First-principles data

1. Pu₃Si₂ [P2₁/c]: r2SCAN mean Bader atomic volume of plutonium 23.9 Å^3, mean Bader atomic volume of silicon 22.9 Å^3
2. Cs₃CaCd₂F₉ [P3̄m1]: r2SCAN mean Bader atomic volume of cesium 31.9 Å^3, mean Bader atomic volume of calcium 11.4 Å^3, mean Bader atomic volume of cadmium 14.0 Å^3, mean Bader atomic volume of fluorine 15.1 Å^3
3. Ba₅PbI₄ [I4/m]: r2SCAN+rVV10 mean Bader atomic volume of barium 32.0 Å^3, mean Bader atomic volume of lead 64.3 Å^3, mean Bader atomic volume of iodine 52.3 Å^3
4. H2Si2O3 [R-3]: r2SCAN+rVV10 mean Bader atomic volume of hydrogen 11.5 Å^3, mean Bader atomic volume of silicon 3.4 Å^3, mean Bader atomic volume of oxygen 18.3 Å^3
5. LiBi3O4Br2 [Amm2]: r2SCAN mean Bader atomic volume of lithium 3.8 Å^3, mean Bader atomic volume of bismuth 19.8 Å^3, mean Bader atomic volume of oxygen 14.4 Å^3, mean Bader atomic volume of bromine 35.2 Å^3
6. K₅WO₆ [C2/m]: r2SCAN mean Bader atomic volume of potassium 19.5 Å^3, mean Bader atomic volume of tungsten 8.8 Å^3, mean Bader atomic volume of oxygen 16.2 Å^3
7. Zr₂PtGa [P2₁/m]: r2SCAN mean Bader atomic volume of zirconium 15.0 Å^3, mean Bader atomic volume of platinum 26.9 Å^3, mean Bader atomic volume of gallium 20.6 Å^3
8. La₇Pt₅Ag [Cmcm]: r2SCAN mean Bader atomic volume of lanthanum 24.6 Å^3, mean Bader atomic volume of platinum 33.7 Å^3, mean Bader atomic volume of silver 39.7 Å^3
9. Ag₂S₂O₇ [P1̄]: r2SCAN mean Bader atomic volume of silver 18.5 Å^3, mean Bader atomic volume of sulfur 3.8 Å^3, mean Bader atomic volume of oxygen 14.0 Å^3
10. CaP2 [P21/c]: r2SCAN mean Bader atomic volume of calcium 14.0 Å^3, mean Bader atomic volume of phosphorus 26.1 Å^3
11. SrAl₂O(BO₃)₂ [R3̄c]: r2SCAN mean Bader atomic volume of strontium 16.8 Å^3, mean Bader atomic volume of aluminum 3.6 Å^3, mean Bader atomic volume of boron 1.6 Å^3, mean Bader atomic volume of oxygen 18.3 Å^3
12. NaYTe₂ [R3̄m]: r2SCAN+rVV10 mean Bader atomic volume of sodium 10.1 Å^3, mean Bader atomic volume of yttrium 16.4 Å^3, mean Bader atomic volume of tellurium 49.0 Å^3
13. Sc₂PdIn [P4/mmm]: r2SCAN mean Bader atomic volume of scandium 12.0 Å^3, mean Bader atomic volume of palladium 26.3 Å^3, mean Bader atomic volume of indium 30.5 Å^3
14. La₃Si [Cmcm]: r2SCAN mean Bader atomic volume of lanthanum 32.8 Å^3, mean Bader atomic volume of silicon 32.9 Å^3
15. InGa2Sn2 [P4/mbm]: r2SCAN mean Bader atomic volume of indium 27.3 Å^3, mean Bader atomic volume of gallium 20.4 Å^3, mean Bader atomic volume of tin 26.0 Å^3
16. CeMgNi4 [F-43m]: r2SCAN mean Bader atomic volume of cerium 18.7 Å^3, mean Bader atomic volume of magnesium 5.9 Å^3, mean Bader atomic volume of nickel 14.9 Å^3
17. La₂Rh₃CuGa₄ [P4̄m2]: r2SCAN mean Bader atomic volume of lanthanum 21.5 Å^3, mean Bader atomic volume of rhodium 22.0 Å^3, mean Bader atomic volume of copper 15.7 Å^3, mean Bader atomic volume of gallium 15.7 Å^3
18. K3La(AsO4)2 [P21]: r2SCAN mean Bader atomic volume of potassium 19.1 Å^3, mean Bader atomic volume of lanthanum 18.1 Å^3, mean Bader atomic volume of arsenic 7.7 Å^3, mean Bader atomic volume of oxygen 16.5 Å^3
19. Sn₄SI₆ [C2/m]: r2SCAN+rVV10 mean Bader atomic volume of tin 25.4 Å^3, mean Bader atomic volume of sulfur 25.8 Å^3, mean Bader atomic volume of iodine 44.5 Å^3
20. Fe₁₂Ge₃As₂ [R32]: r2SCAN mean Bader atomic volume of iron 11.4 Å^3, mean Bader atomic volume of germanium 15.6 Å^3, mean Bader atomic volume of arsenic 18.5 Å^3
21. Cu(BF4)2 [C2/m]: r2SCAN+U+rVV10 mean Bader atomic volume of copper 9.5 Å^3, mean Bader atomic volume of boron 1.0 Å^3, mean Bader atomic volume of fluorine 14.0 Å^3
22. LaTe₂ [P4/nmm]: r2SCAN+rVV10 mean Bader atomic volume of lanthanum 22.6 Å^3, mean Bader atomic volume of tellurium 36.4 Å^3
23. SrTaRh2 [P4/mmm]: r2SCAN mean Bader atomic volume of strontium 18.1 Å^3, mean Bader atomic volume of tantalum 13.4 Å^3, mean Bader atomic volume of rhodium 23.2 Å^3
24. Sr₂AlGe₂ [C2/m]: r2SCAN mean Bader atomic volume of strontium 21.1 Å^3, mean Bader atomic volume of aluminum 19.5 Å^3, mean Bader atomic volume of germanium 37.0 Å^3
25. Ca2AcSbO6 [Pc]: r2SCAN mean Bader atomic volume of calcium 11.8 Å^3, mean Bader atomic volume of actinium 21.0 Å^3, mean Bader atomic volume of antimony 8.8 Å^3, mean Bader atomic volume of oxygen 14.5 Å^3
26. Ba₃AsS [P2₁/m]: r2SCAN+rVV10 mean Bader atomic volume of barium 36.6 Å^3, mean Bader atomic volume of arsenic 47.1 Å^3, mean Bader atomic volume of sulfur 38.1 Å^3
27. Hf₂Zr₃Al [Pmc2₁]: r2SCAN mean Bader atomic volume of hafnium 23.9 Å^3, mean Bader atomic volume of zirconium 20.0 Å^3, mean Bader atomic volume of aluminum 22.9 Å^3
28. Ba₃RhGa₃ [C2/m]: r2SCAN mean Bader atomic volume of barium 31.7 Å^3, mean Bader atomic volume of rhodium 27.1 Å^3, mean Bader atomic volume of gallium 30.8 Å^3
29. YMg₂Al₉ [R3̄m]: r2SCAN mean Bader atomic volume of yttrium 17.2 Å^3, mean Bader atomic volume of magnesium 7.3 Å^3, mean Bader atomic volume of aluminum 21.3 Å^3
30. Cu₂Fe₃Sn(PO₄)₆ [P1]: r2SCAN+U mean Bader atomic volume of copper 10.5 Å^3, mean Bader atomic volume of iron 7.6 Å^3, mean Bader atomic volume of tin 9.6 Å^3, mean Bader atomic volume of phosphorus 2.8 Å^3, mean Bader atomic volume of oxygen 15.1 Å^3
31. RbK3As2O5 [Cm]: r2SCAN mean Bader atomic volume of rubidium 26.8 Å^3, mean Bader atomic volume of potassium 20.0 Å^3, mean Bader atomic volume of arsenic 21.8 Å^3, mean Bader atomic volume of oxygen 17.5 Å^3
32. Ca₂LaCu₂Al₇ [R3̄m]: r2SCAN mean Bader atomic volume of calcium 14.3 Å^3, mean Bader atomic volume of lanthanum 22.6 Å^3, mean Bader atomic volume of copper 20.9 Å^3, mean Bader atomic volume of aluminum 19.9 Å^3